First-principles data

[DFT-HSE06] cubic Sr₈RuPt₃ [Pm3̄m]: density of states N(E) averaged over approximately EF ± 0.4 eV = 0.559 states/eV per atom, G_Hill = 12.95 GPa, Young's modulus (Voigt–Reuss–Hill average) = 34.36 GPa, elastic stiffness c11 = 78.43 GPa, elastic stiffness c12 = 10.29 GPa, elastic stiffness c44 = 5.86 GPa
[DFT-PBEsol] orthorhombic CaMg₂Se₃ [Immm]: V/N = 22 Å³/atom
[SevenNet-l3i5 (machine-learned potential)] cubic La₂ZnGe [Fm3̄m]: V/N = 26 Å³/atom
[HLE16] rhombohedral nickel stannate [R3c] (remark: not the ground state): maximum site-projected spin moment = 1.486 μB
[DFT-HSE06] tetragonal TaFeRh₂ [P4/mmm] (remark: doubtful): elastic stiffness c44 = 134.3 GPa, VRH Poisson's ratio = 0.300, polycrystalline longitudinal elastic wave velocity vl = 5.457 km s⁻¹, transverse acoustic velocity vT in polycrystalline form = 2.916 km s⁻¹, θD from the mean sound velocity = 399.3 K
[DFT-PBEsol] orthorhombic TaTi₃Si₈ [C222]: density of states N(E) averaged over approximately EF ± 0.4 eV = 0.283 states/eV per atom, maximum zone-centre phonon frequency ω_max of the modelled cell = 439.1 1/cm, enthalpy of mixing ΔH_mix from the Fddd end members TiSi₂ and TaSi₂ = -16.93 meV/atom
[DFT-PBEsol] monoclinic ordered BaMg₀.₅Cd₀.₅ZnSe₃ [C2/m], (010) plane strained biaxially by +0.8%: V/N = 25 Å³/atom
[DFT-r2SCAN] tetragonal AgAu₂TlTiS₄ [P4̄2m]: ρ = 6.447 g/cm³, average nearest-neighbor distance ⟨dNN⟩ = 2.459 angstrom, a-axis lattice constant = 6.032 angstrom, unit cell dimension c = 6.245 angstrom, average bond length from Ag to its 4 closest atoms = 2.584 angstrom, average bond length from Au to its 4 closest atoms = 2.532 angstrom
[DFT-r2SCAN] orthorhombic Pt₅Ga [Cmmm]: V/N = 15 Å³/atom
[DFT-PBEsol] cubic La₂ZnSi [Fm3̄m]: B0 = 62 GPa
[DFT (LDA)] tetragonal ordered ZnS₀.₅Se₀.₂₅Te₀.₂₅ [I4̄]: elastic stiffness c13 = 59.99 GPa, elastic stiffness c33 = 100.1 GPa, elastic stiffness c44 = 45.10 GPa, VRH Poisson's ratio = 0.306, polycrystalline longitudinal elastic wave velocity vl = 4.756 km s⁻¹, transverse acoustic velocity vT in polycrystalline form = 2.513 km s⁻¹
[DFT-r2SCAN] rhombohedral RhPt [R3̄m]: ρλ figure of merit for basal-plane transport = 3.614 10⁻¹⁶ Ω m², c-axis resistivity–mean free path product = 3.527 10⁻¹⁶ Ω m²